Computed values

* IrH(PF3)4_ads on iridium (111): rev-vdW-DF2 (remark: some starts fell apart, so it may be short-lived) length of the longest Ir-P bond within the adsorbed species 2.25 angstrom, length of the longest F-P bond within the adsorbed species 1.58 angstrom, d(Ir–H) in the adsorbate 1.66 angstrom